Computed values

HISS predicts that carbon on the oxygen site near the interface of a-Al2O3 on a-In3GaZn2O8 (a-In3GaZn2O8 side of interface 1, d = 5.3 Å) (remark: one site in one model; one charge is only metastable; includes a wider rearrangement of the stack; an unsure charge correction; the same calculation in HSE06 missed its lab check) has a thermodynamic transition level ε(+6/+5) relative to the valence band maximum of amorphous In3GaZn2O8 of 5.90 eV.